DFT results

GaN (#136) by r2SCAN meta-GGA -> 4s orbital population per Ga atom (occupied states) 0.7, centroid of the occupied Ga 4s PDOS (E_VBM = 0) -7.22 eV, 4p orbital population per Ga atom (occupied states) 1.0, centroid of the occupied Ga 4p PDOS (E_VBM = 0) -3.38 eV, 2p orbital population per N atom (occupied states) 4.3, centroid of the occupied N 2p PDOS (E_VBM = 0) -2.74 eV
SrNi6P2 (#65) by r2SCAN meta-GGA -> 3d orbital population per Ni atom (occupied states) 8.9, centre of gravity of the occupied Ni 3d states with respect to the Fermi energy -2.06 eV, 3p orbital population per P atom (occupied states) 4.1, centre of gravity of the occupied P 3p states with respect to the Fermi energy -4.39 eV
Hf2Mn (#164) by r2SCAN meta-GGA -> 5d orbital population per Hf atom (occupied states) 3.2, centre of gravity of the occupied Hf 5d states with respect to the Fermi energy -1.95 eV, 3d orbital population per Mn atom (occupied states) 5.5, centre of gravity of the occupied Mn 3d states with respect to the Fermi energy -3.02 eV
La2RhCuGe2 (#187) by r2SCAN meta-GGA -> 5d orbital population per La atom (occupied states) 2.0, centre of gravity of the occupied La 5d states with respect to the Fermi energy -2.20 eV, 4f orbital population per La atom (occupied states) 0.2, centre of gravity of the occupied La 4f states with respect to the Fermi energy -1.46 eV, 4d orbital population per Rh atom (occupied states) 8.4, centre of gravity of the occupied Rh 4d states with respect to the Fermi energy -2.41 eV
Tl3Pm2ErTe6 (C2/m) by r²SCAN+rVV10 -> 6s orbital population per Tl atom (occupied states) 1.9, centroid of the occupied Tl 6s PDOS (E_VBM = 0) -5.39 eV, 6p orbital population per Tl atom (occupied states) 1.0, 5d orbital population per Pm atom (occupied states) 1.9, 5d orbital population per Er atom (occupied states) 1.9, 5s orbital population per Te atom (occupied states) 1.7
Bi2InS4Cl (C2/m) by r²SCAN+rVV10 -> 3p orbital population per S atom (occupied states) 4.6, centroid of the occupied S 3p PDOS (E_VBM = 0) -1.98 eV, 3p orbital population per Cl atom (occupied states) 5.6, centroid of the occupied Cl 3p PDOS (E_VBM = 0) -1.84 eV
SrYMg2 (#123) by r2SCAN meta-GGA -> 4d orbital population per Y atom (occupied states) 2.5, centre of gravity of the occupied Y 4d states with respect to the Fermi energy -1.02 eV
Ba2LaPtO6 (#225) by r2SCAN meta-GGA -> 5p orbital population per Ba atom (occupied states) 5.9, centre of gravity of the occupied Ba 5p states with respect to the Fermi energy -11.77 eV, 5d orbital population per La atom (occupied states) 1.4, centre of gravity of the occupied La 5d states with respect to the Fermi energy -3.08 eV, 4f orbital population per La atom (occupied states) 0.3, centre of gravity of the occupied La 4f states with respect to the Fermi energy -2.05 eV
Hf3NiCu2Zn3 (#189) by r2SCAN meta-GGA -> 5d orbital population per Hf atom (occupied states) 3.4, centre of gravity of the occupied Hf 5d states with respect to the Fermi energy -2.22 eV, 3d orbital population per Ni atom (occupied states) 9.0, centre of gravity of the occupied Ni 3d states with respect to the Fermi energy -1.90 eV, 3d orbital population per Cu atom (occupied states) 9.6, centre of gravity of the occupied Cu 3d states with respect to the Fermi energy -3.79 eV
ScMnCu4Ga2 (#123) by r2SCAN meta-GGA -> 3d orbital population per Sc atom (occupied states) 2.1, centre of gravity of the occupied Sc 3d states with respect to the Fermi energy -2.39 eV, 3d orbital population per Mn atom (occupied states) 5.6, centre of gravity of the occupied Mn 3d states with respect to the Fermi energy -3.14 eV, 3d orbital population per Cu atom (occupied states) 9.7, centre of gravity of the occupied Cu 3d states with respect to the Fermi energy -3.51 eV
In2CrF6 (#2) by r²SCAN+U -> 5s orbital population per In atom (occupied states) 0.8, centroid of the occupied In 5s PDOS (E_VBM = 0) -5.96 eV, 5p orbital population per In atom (occupied states) 0.8, centroid of the occupied In 5p PDOS (E_VBM = 0) -5.36 eV, 3d orbital population per Cr atom (occupied states) 4.3, centroid of the occupied Cr 3d PDOS (E_VBM = 0) -1.65 eV
Cr2FeCo9 (#123) by r2SCAN meta-GGA -> 3d orbital population per Cr atom (occupied states) 5.0, centre of gravity of the occupied Cr 3d states with respect to the Fermi energy -2.87 eV, 3d orbital population per Fe atom (occupied states) 6.7, centre of gravity of the occupied Fe 3d states with respect to the Fermi energy -3.08 eV, 3d orbital population per Co atom (occupied states) 7.8, centre of gravity of the occupied Co 3d states with respect to the Fermi energy -2.72 eV
Sr2Ti2O5 (#55) by r²SCAN+U -> 3d orbital population per Ti atom (occupied states) 2.2, centre of gravity of the occupied Ti 3d states with respect to the Fermi energy -4.64 eV, 2p orbital population per O atom (occupied states) 5.1, centre of gravity of the occupied O 2p states with respect to the Fermi energy -5.42 eV
Pb2UO2(TeO3)3 (#14) by r2SCAN meta-GGA -> 6s orbital population per Pb atom (occupied states) 1.9, centroid of the occupied Pb 6s PDOS (E_VBM = 0) -5.23 eV, 6p orbital population per Pb atom (occupied states) 0.9, centroid of the occupied Pb 6p PDOS (E_VBM = 0) -2.99 eV, 6d orbital population per U atom (occupied states) 1.7, centroid of the occupied U 6d PDOS (E_VBM = 0) -3.81 eV
Ti2VC2 (#63) by r2SCAN meta-GGA -> 3d orbital population per Ti atom (occupied states) 2.9, centre of gravity of the occupied Ti 3d states with respect to the Fermi energy -2.40 eV, 3d orbital population per V atom (occupied states) 3.8, centre of gravity of the occupied V 3d states with respect to the Fermi energy -2.71 eV, 2p orbital population per C atom (occupied states) 3.4, centre of gravity of the occupied C 2p states with respect to the Fermi energy -3.82 eV
YRh4ZnIn2 (#123) by r2SCAN meta-GGA -> 4d orbital population per Y atom (occupied states) 2.1, centre of gravity of the occupied Y 4d states with respect to the Fermi energy -2.95 eV, 4d orbital population per Rh atom (occupied states) 8.5, centre of gravity of the occupied Rh 4d states with respect to the Fermi energy -2.23 eV, 3d orbital population per Zn atom (occupied states) 10, centre of gravity of the occupied Zn 3d states with respect to the Fermi energy -7.01 eV
PtGaSn (#216) by r2SCAN meta-GGA -> 5s orbital population per Sn atom (occupied states) 1.3, centre of gravity of the occupied Sn 5s states with respect to the Fermi energy -7.75 eV, 5p orbital population per Sn atom (occupied states) 2.4, centre of gravity of the occupied Sn 5p states with respect to the Fermi energy -3.94 eV
Na2TlNpS4 (#10) by r2SCAN meta-GGA -> 6s orbital population per Tl atom (occupied states) 1.8, centroid of the occupied Tl 6s PDOS (E_VBM = 0) -4.06 eV, 6p orbital population per Tl atom (occupied states) 1.1, 6d orbital population per Np atom (occupied states) 2.4, 5f orbital population per Np atom (occupied states) 3.9, centroid of the occupied Np 5f PDOS (E_VBM = 0) -1.18 eV
RuPdPt2 (P4/mmm) by r2SCAN meta-GGA -> 4d orbital population per Ru atom (occupied states) 7.1, centre of gravity of the occupied Ru 4d states with respect to the Fermi energy -3.25 eV, 4d orbital population per Pd atom (occupied states) 9.3, centre of gravity of the occupied Pd 4d states with respect to the Fermi energy -2.77 eV, 5d orbital population per Pt atom (occupied states) 8.8, centre of gravity of the occupied Pt 5d states with respect to the Fermi energy -3.89 eV
TaWTe4 (#31) by r²SCAN+rVV10 -> 5p orbital population per Te atom (occupied states) 4.1, centre of gravity of the occupied Te 5p states with respect to the Fermi energy -3.09 eV
La2CuSe (#63) by r²SCAN+rVV10 -> 4p orbital population per Se atom (occupied states) 4.4, centre of gravity of the occupied Se 4p states with respect to the Fermi energy -4.34 eV
Ti5Ni7 (#164) by r2SCAN meta-GGA -> 3d orbital population per Ti atom (occupied states) 2.9, centre of gravity of the occupied Ti 3d states with respect to the Fermi energy -1.96 eV, 3d orbital population per Ni atom (occupied states) 8.8, centre of gravity of the occupied Ni 3d states with respect to the Fermi energy -2.46 eV
ZrTaSn (#129) by r2SCAN meta-GGA -> 4d orbital population per Zr atom (occupied states) 3.1, centre of gravity of the occupied Zr 4d states with respect to the Fermi energy -1.79 eV, 5d orbital population per Ta atom (occupied states) 4.1, centre of gravity of the occupied Ta 5d states with respect to the Fermi energy -2.02 eV, 5s orbital population per Sn atom (occupied states) 1.3, centre of gravity of the occupied Sn 5s states with respect to the Fermi energy -8.29 eV
Nb2Mo4Al3C3 (C2/c) by r2SCAN meta-GGA -> 4d orbital population per Nb atom (occupied states) 4.1, centre of gravity of the occupied Nb 4d states with respect to the Fermi energy -3.34 eV, 4d orbital population per Mo atom (occupied states) 5.2, centre of gravity of the occupied Mo 4d states with respect to the Fermi energy -3.42 eV, 3p orbital population per Al atom (occupied states) 2.1, centre of gravity of the occupied Al 3p states with respect to the Fermi energy -3.50 eV
Li2FeGeO4 (Pmn21) by r²SCAN+U -> 2p orbital population per O atom (occupied states) 5.2, centroid of the occupied O 2p PDOS (E_VBM = 0) -3.86 eV
BaCo4InO7 (#1) by r²SCAN+U -> 5p orbital population per In atom (occupied states) 0.7, centroid of the occupied In 5p PDOS (E_VBM = 0) -4.44 eV, 2p orbital population per O atom (occupied states) 5.2, centroid of the occupied O 2p PDOS (E_VBM = 0) -3.44 eV
Hf8Fe2Pt (#12) by r2SCAN meta-GGA -> 5d orbital population per Hf atom (occupied states) 3.1, centre of gravity of the occupied Hf 5d states with respect to the Fermi energy -1.99 eV, 3d orbital population per Fe atom (occupied states) 6.9, centre of gravity of the occupied Fe 3d states with respect to the Fermi energy -1.74 eV, 5d orbital population per Pt atom (occupied states) 8.8, centre of gravity of the occupied Pt 5d states with respect to the Fermi energy -4.36 eV
TaV5C3 (#12) by r2SCAN meta-GGA -> 5d orbital population per Ta atom (occupied states) 4.0, centre of gravity of the occupied Ta 5d states with respect to the Fermi energy -3.27 eV, 3d orbital population per V atom (occupied states) 3.9, centre of gravity of the occupied V 3d states with respect to the Fermi energy -2.38 eV, 2p orbital population per C atom (occupied states) 3.4, centre of gravity of the occupied C 2p states with respect to the Fermi energy -4.65 eV
CaY2Rh2 (#127) by r2SCAN meta-GGA -> 4d orbital population per Y atom (occupied states) 2.0, centre of gravity of the occupied Y 4d states with respect to the Fermi energy -2.16 eV, 4d orbital population per Rh atom (occupied states) 8.6, centre of gravity of the occupied Rh 4d states with respect to the Fermi energy -2.22 eV
Co3As (#63) by r2SCAN meta-GGA -> 3d orbital population per Co atom (occupied states) 7.8, centre of gravity of the occupied Co 3d states with respect to the Fermi energy -2.51 eV, 4s orbital population per As atom (occupied states) 1.7, centre of gravity of the occupied As 4s states with respect to the Fermi energy -12.42 eV, 4p orbital population per As atom (occupied states) 3.9, centre of gravity of the occupied As 4p states with respect to the Fermi energy -5.06 eV
Sc2RhCuGa4 (#38) by r2SCAN meta-GGA -> 3d orbital population per Sc atom (occupied states) 1.8, centre of gravity of the occupied Sc 3d states with respect to the Fermi energy -1.98 eV, 4d orbital population per Rh atom (occupied states) 8.4, centre of gravity of the occupied Rh 4d states with respect to the Fermi energy -2.73 eV, 3d orbital population per Cu atom (occupied states) 9.6, centre of gravity of the occupied Cu 3d states with respect to the Fermi energy -3.68 eV
AgZn2MnS4 (I-42m) by r2SCAN meta-GGA -> 4d orbital population per Ag atom (occupied states) 9.7, centre of gravity of the occupied Ag 4d states with respect to the Fermi energy -3.46 eV, 3d orbital population per Zn atom (occupied states) 10, centre of gravity of the occupied Zn 3d states with respect to the Fermi energy -6.64 eV, 3d orbital population per Mn atom (occupied states) 5.3, centre of gravity of the occupied Mn 3d states with respect to the Fermi energy -2.89 eV